Calculated properties

crystal; case; functional; remark; result
EtOH adsorbed on α-cristobalite SiO2(101) with 4.9 Si-CH3 per nm²; undissociated, 0.61 molecules/nm²; RPA+rSE@PBEsol//r2SCAN+rVV10; not checked against measurements; binding energy to the surface (negative if bound) -0.41 eV
ZrCp(NMe2)3 adsorbed on Si(100)-(2×1), with one Cl on each dimer atom; undissociated, 0.85 molecules/nm²; HSE06-D3//r2SCAN+rVV10; "not checked against measurements; the gap nearly closes, so it's sensitive to the cell and method"; binding energy to the surface (negative if bound) -0.67 eV
Al(CH3)F2 on the (111) surface of molybdenum; -; rev-vdW-DF2; this method missed its lab check; "ΔE_ads (negative for stable adsorption) -3.02 eV; formation energy relative to Al(s), CH4(g), HF(g) and H2(g) -5.07 eV"
CF4/m-HfO2(-111), hydroxylated (terminal OH: 2.3 nm⁻², bridging OH: 2.3 nm⁻², H2O: 2.3 nm⁻²); undissociated, 0.76 molecules/nm²; rev-vdW-DF2//r2SCAN+rVV10; not checked against measurements; binding energy to the surface (negative if bound) -0.19 eV
CNMe adsorbed on hydroxylated α-Al2O3(0001), with 15.3 bridging OH per nm²; undissociated, 0.73 molecules/nm²; rev-vdW-DF2//r2SCAN+rVV10; not checked against measurements; binding energy to the surface (negative if bound) -0.37 eV
Ru(acac)2(CO)2 adsorbed on Ru(0001) precovered with 15.7 Si per nm²; 1.59 nm² cell, acac: acetylacetonate; rev-vdW-DF2; "this method missed its lab check on clean surfaces; the search may have missed a lower arrangement of the layer"; ΔE_ads (negative for stable adsorption) -0.86 eV